Calculated properties

[r²SCAN] La₃As₂Te(101̄3) slab (space group P3̄m1, No. 164): surface formation energy = 0.72 J/m²
[r²SCAN, with independent particles] MgNi₅B₂ (space group Immm, No. 71): optical constant k of the film at 365 nm = 2.52, film RI at 365 nm = 2.18
[r²SCAN+rVV10] BeZnSn₂As₄ (space group I4̄2m, No. 121): modulus of rigidity = 41 GPa, Young modulus = 102 GPa
[Eliashberg theory (on r²SCAN's linear response, with PBEsol's spin-orbit correction)] Sc2SbTe (space group P4/mmm): linear specific heat coefficient γ_el (r2SCAN, incl. any SOC correction) = 5.96 mJ/(mol K²), superconducting transition temperature from anisotropic Eliashberg theory in r2SCAN, including any correction for spin-orbit coupling = 0.4 K, electron-phonon coupling constant = 0.31, isotropic Eliashberg T_c = 0.0 K, product λ⟨ω²⟩ of EPC constant and mean square phonon frequency in r2SCAN, with any SOC correction = 103 meV², r2SCAN logarithmically averaged phonon energy ħω_log, with the spin-orbit coupling correction if any = 16.0 meV